Calculated properties

Compound	Space group	Case	Method	Remark	Result
hydroxylated α-Al2O3(0001), with 15.3 bridging OH per nm²	-	band of the C-C stretch of CH3 bonded to C (one mode per cell) at the reacting site after the step O-SiMe3* + ZnEt2 → O-ZnEt* + SiMe3Et (earlier: SiMe3(NMe2) binds at O-H and loses NMe2 as HNMe2), 1.4 nm² cell	r²SCAN+rVV10	such values missed their lab check in r2SCAN+rVV10; the product may have lower forms	harmonic normal-mode frequency 1008 cm⁻¹; harmonic frequency of the deuterated isotopologue (D replacing H) 881 cm⁻¹
H/Ge(111) at a coverage of one H on every top-layer Ge atom	-	etch step (*Ge)SiCl3 + HF(g) + H2O(g) → *GeH + H2O(g) + SiCl3F(g) (HF breaking the last Si-Ge back bond, with H2O as the proton's relay), 1.25 nm² surface cell	RPBE//r²SCAN+rVV10	r2SCAN+rVV10 missed its lab check on barriers	Ea (from the adsorbed state) 1.70 eV; TS energy relative to isolated reactants 1.45 eV; energy barrier for the back reaction from the adsorbed product complex 2.50 eV
O dangling bond (backed by two Hf) with F in place of the O near the interface of amorphous HfO2 on monolayer WS2	-	1.4 Å from interface 2 on the amorphous HfO₂ side	HSE06+D3(BJ)	one site in one model; shallow levels aren't counted	lowest-energy charge state throughout the monolayer WS₂ gap 0.00 e
interstitial O in amorphous In-Zn oxide (In:Zn = 5:1)	-	at a site where it rests at charge 0 as a peroxide ion, with O bonded to In at 2.31 Å, In at 2.36 Å, In at 2.42 Å, and O bonded to Zn at 2.06 Å, In at 2.20 Å, In at 2.39 Å	DD-PBE0	a learned potential made the glass; not checked against measurements, and a related check on crystals missed; a single hole may be bound too weakly; one site in one model; a lower form of another sort isn't counted	effective correlation energy U -1.13 eV
acetic acid adsorbed on amorphous Si3N4 with 4.3 F and 4.3 NH per nm²	-	coverage 0.86 per nm², intact	RPBE-D3//r²SCAN+rVV10	not checked against measurements; one small patch, and a learned potential made the glass; the surface is metastable, as it has a lower form; at best metastable, as a reacted form is lower in r2SCAN+rVV10	binding energy to the surface (negative if bound) -0.70 eV
one Sc atom on free-standing monolayer h-BN with a 21.8° tilt boundary of pentagons and heptagons, with N-N bonds	-	at the transition state for passing through	r²SCAN+rVV10	the highest hop lies on one face, not in the crossing	E_def(sheet) 0.61 eV
surface dissociation step HfHF* + * → HfH* + F* on Hf/N-terminated HfN(100)	-	-	rev-vdW-DF2	this method missed its lab check	forward barrier Ea,fwd, referenced to the adsorbed reactant 1.55 eV
4H-silicon carbide	P6₃mc	complex formed by a C vacancy and a substitutional P impurity at the C site, C(h) and C(k) sites, total magnetization 0 μ_B (q = +1) and 1 μ_B (q = 0)	HISS	one charge is never the lowest (negative U); such values missed their lab check	Franck–Condon relaxation energy in charge state +1 after a vertical transition from charge state 0 0.70 eV; dimensionless Huang–Rhys coupling constant S for the defect relaxing in charge state +1 from its charge 0 geometry 17; effective vibrational energy ħΩ of the charge +1 state along the +1/0 configuration coordinate 38 meV; Franck–Condon relaxation energy in charge state 0 after a vertical transition from charge state +1 0.57 eV; dimensionless Huang–Rhys coupling constant S for the defect relaxing in charge state 0 from its charge +1 geometry 16; effective vibrational energy ħΩ of the charge 0 state along the +1/0 configuration coordinate 31 meV